| Formula | Symmetry | Case | Theory | Remark | Formation energy E_f [eV] |
|---|---|---|---|---|---|
| SnZrTe4 | #74 | neutral Sn vacancy (VSn), vs. pure elements, 24 atoms/cell | DFT (PBEsol) | - | 1.6 |
| AlFe2Ge | #221 | neutral antisite Al on the Ge sublattice (AlGe) (site 2 of 2), vs. pure elements, 32 atoms/cell | DFT (r2SCAN) | - | -1.1 |
| AuNb7 | #123 | neutral B interstitial (B_i), Au-rich case, periodic cell with 32 atoms | hybrid DFT (HSE06) | doubtful: it includes the strain energy of another functional's geometry | 0.4 |
| Mn2Nb | #194 | neutral Nb vacancy (VNb), Nb-rich case, periodic cell with 36 atoms | DFT (LDA) | doubtful: it includes the strain energy of another functional's geometry | 3.6 |
| AuPtBaAs2 | #129 | neutral N interstitial (N_i), vs. pure elements, 30 atoms/cell | hybrid DFT (HSE06) | doubtful: it includes the strain energy of another functional's geometry | 2.6 |
| Al4NiRh2Ru | #38 | neutral Al vacancy (VAl) (site 1 of 2), vs. pure elements, 32 atoms/cell | MACE-MPA-0 (machine-learned potential) | - | 3.1 |
| BiIn2Ni8 | #123 | neutral In vacancy (VIn), vs. pure elements, 44 atoms/cell | DFT (PBEsol) | - | 2.8 |
| ordered Hg0.5Zn0.5S | #160 | neutral S vacancy (VS) (next to 1 Hg and 3 Zn), vs. pure elements, 28 atoms/cell | SevenNet-0 (machine-learned potential) | - | 2.0 |
| VTa4N5 | #187 | neutral O interstitial (O_i), vs. pure elements, 40 atoms/cell | r2SCAN+D3(BJ) | - | 4.9 |
| Al5Rh2Hf | #139 | neutral Al self-interstitial (Al_i), vs. pure elements, 40 atoms/cell | DFT (PBEsol) | - | 1.7 |
| ordered In0.5Al0.5P0.5As0.5 | #25 | neutral antisite As on the Al sublattice (AsAl) (next to 4 As), vs. pure elements, 32 atoms/cell | DFT (r2SCAN) | - | 2.7 |
| CdZn3S3Se | Amm2 | neutral Zn-on-Cd antisite, 32-atom cell, from the pure elements | DFT (r2SCAN) | - | -0.6 |